| Formula | Space group | Case | Method | Remark | Result |
|---|---|---|---|---|---|
| Al3B5N5P3 | P1 | neutral vacant phosphorus site (VP) (next to 4 B), supercell of 32 atoms | HSE06+D3 | - | computed width of the largest electronic gap close to EF 1.030 eV; computed HOMO-LUMO energy gap ΔEHL 0.983 eV; total magnetic moment per cell 1 μ_B; highest spin magnetic moment among all atomic sites 0.273 μ_B |
| BaCd2 intermetallic | Imma | (110)-oriented surface, thickness t = 6.6 Å | DFT (r2SCAN) | - | near-Fermi-level density of states (DOS, window half-width ≈ 0.2 eV) 0.858 states/eV per atom |
| Be2SnSiSb2As2 | P1 | - | DFT (r2SCAN) | - | incompressibility 65 GPa |
| Sc2Pd2Sn intermetallic | P4/mbm | - | PET-OMat-S (machine-learned potential) | - | elastic tensor component C44 42.30 GPa; polycrystalline Poisson's ratio ν (Hill average) 0.335; speed of sound (longitudinal, polycrystalline) 4.511 km/s; speed of sound (shear waves, polycrystal) 2.247 km/s; Debye temperature from elastic constants 279.5 K |
| Cu2HgSnS2Te2 | Fmm2 | substitutional cadmium on the mercury site (CdHg), substituted fraction x = 1/4 | DFT (r2SCAN) | - | near-Fermi-level density of states (DOS, window half-width ≈ 0.4 eV) 0.145 states/eV per atom |
| SrAu3Ga2 intermetallic | P6/mmm | - | r2SCAN+D4 | doubtful | near-Fermi-level density of states (DOS, window half-width ≈ 0.4 eV) 0.415 states/eV per atom |
| K2CdGeSe2S2 | C2 | - | SCAN | doubtful | directionally averaged hole effective mass (harmonic mean) 0.887 m_0 |
| C14 TaCo2 | P63/mmc | substitutional manganese on the cobalt site (MnCo) (site 1 of 2), substituted fraction x = 1/24 | hybrid DFT (HSE06) | doubtful: the cells may be in different spin or electronic states, so their differences needn't come from the stated change | near-Fermi-level density of states (DOS, window half-width ≈ 0.4 eV) 0.517 states/eV per atom; spin polarization ratio near the Fermi energy 15.80 %; total magnetic moment per cell 52.14 μ_B; highest spin magnetic moment among all atomic sites 3.595 μ_B |